monoclinic FeTa2S6 in Cm by HSE06+D3 -> calculated band gap 1.9 eV
monoclinic FePSe in P2_1/c, (001) face, 10.6 Å film by DFT-PBEsol -> ionization potential 5.1 eV
monoclinic ScSbO4 in P2_1/c, neutral antimony monovacancy (V_Sb), 24-atom cell by DFT-r2SCAN -> net spin moment of the cell 5 μB, largest spin moment on one atom 1.120 μB
orthorhombic Co4BC in Fdd2 by DFT-r2SCAN -> mean distance from B to its 6 nearest neighbours 1.950 Å